r²SCAN predicts that Ir3In2Al (P4/mmm) (+1.2% biaxial strain in the (001) plane) has a lowest zone-center optical phonon frequency (negative if imaginary) of 62.94 cm^-1.
PBEsol predicts that Ga4AlBN6 (#146) (-1% uniaxial strain along [0001]) has an average volume per atom of 10.1 Å^3/atom.
GW (G0W0 from HSE06) predicts that TlCu2InCl6 (#148) (at 1 GPa) has a calculated minimum direct energy gap of 3.637 eV.
PBEsol predicts that TlInMo2O8 (#164) has a calculated minimum direct energy gap of 4.089 eV.
PBEsol gives MgZnAl4O8 (R3m) an average volume per atom of 9.4 Å^3/atom.
LDA predicts that Mo3Co (#223) (remark: doubtful: it includes the strain energy of another functional's geometry) has a heat of formation of 0.06 eV atom⁻¹.
r²SCAN+rVV10 predicts that Sr4NiAu (P4/mmm) has a heat of formation of -0.16 eV atom⁻¹.
HSE06 predicts that Sc2Zr2CoNiZn2 (#107) (at 8 GPa) (remark: doubtful: the average over energy may be far from the value at the Fermi level itself, and can even change the other way) has a density of states within about 0.2 eV of the Fermi energy of 0.489 states/eV per atom.
PBEsol+D3(BJ) gives CdAg (#141) a density of states within about 0.2 eV of the Fermi energy of 0.265 states/eV per atom.
DD-r²SCANH gives B2NP (#26) (-3.6% biaxial strain in the (100) plane) a calculated E_g of 1.29 eV.
HSE06 predicts that K2CaI2Br2 (#8) has a calculated E_g of 4.48 eV.
HISS+SOC gives Sc2Au3Zn (#164) a density of states within about 0.2 eV of the Fermi energy of 0.440 states/eV per atom.
MVS gives MgHg2Zn2Se5 (Imm2) a harmonic average of the effective mass of holes over crystal directions of 0.429 mₑ.
r²SCAN predicts that MgAg2GeTe4 (#121) has a lowest zone-center optical phonon frequency (negative if imaginary) of 31.65 cm^-1.
SevenNet-0 (machine-learned potential) gives K3F2Br (#71) (+4.5% uniaxial strain along [100]) an average volume per atom of 27.2 Å^3/atom.
r²SCAN gives LaAuPb (#186) (remark: without LO-TO splitting) a highest-frequency Γ mode without LO–TO splitting of 137 cm^-1.